V3Fe2Pt3 [Immm] | r2SCAN | unscreened free-carrier plasma energy ħω_p: 4.12 eV | smallest principal Drude plasma energy ħω_p: 2.90 eV | lowest plasmon energy ħω_pl: 11.63 eV | solar absorptivity of the opaque material: 40 % | visible light transmittance of a 10 nm film: 15 % | hyperbolic bandwidth: 0.00 eV
Ca3ScZn4 [P4/mmm] | r2SCAN | unscreened free-carrier plasma energy ħω_p: 4.60 eV | smallest principal Drude plasma energy ħω_p: 3.13 eV | lowest plasmon energy ħω_pl: 11.99 eV | plasmonic figure of merit −ε′/ε″ at 633 nm: 0.35 | solar absorptivity of the opaque material: 36 % | visible light transmittance of a 10 nm film: 39 %